Computed values

Calculations on SeAtCl (space group No. 1) with r2SCAN+rVV10 yield an energy above hull of 44 meV/atom, a density of 4.67 g/cm³ and a formation energy with spin-orbit coupling of -0.216 eV/atom.
With r2SCAN+rVV10, we obtain for C$_{18}$H$_{20}$ (space group No. 2) a mean Bader basin volume (C) of 10.1 Å³ and a mean Bader basin volume (H) of 7.0 Å³.
With r2SCAN+rVV10, we obtain for the cesium ruthenium selenide CsRuSe$_{2}$ (space group No. 15) a mean Bader charge (Cs) of 0.79 e, a mean Bader charge (Ru) of 0.37 e and a mean Bader charge (Se) of -0.58 e.
Calculations on KUTiO5 (space group C2/c) with r2SCAN+U yield an electrons per atom (filled shells, K 3p) of 6.0, a band centre from the valence band top (filled shells, K 3p) of -12.07 eV, an electrons per atom (filled shells, U 6d) of 1.5, a band centre from the valence band top (filled shells, U 6d) of -3.87 eV, an electrons per atom (filled shells, U 5f) of 2.5 and a band centre from the valence band top (filled shells, U 5f) of -1.58 eV.